Formula  Symmetry  Functional  Result
C7H10Cl3NO4  P31, trigonal  r²SCAN+rVV10  hole mass (along c) 21 m_e
PuNi4Au  F-43m, cubic  r²SCAN  states at Fermi level with spin-orbit coupling 0.71 per eV per atom
SrYAgSe3  C2/m  r²SCAN+rVV10  electron mass (along b) 0.32 m_e; electron mass (along c) 0.33 m_e; electron mass (normal to the bc plane) 1.0 m_e
BiCu3O2(SeO3)2Cl francisite  -  r²SCAN+U+rVV10  nearest neighbours (Se–O) 1.69 Å; nearest neighbours (Cu–O) 1.92 Å; nearest neighbours (Bi–O) 2.26 Å; nearest neighbours (Cu–Cl) 3.05 Å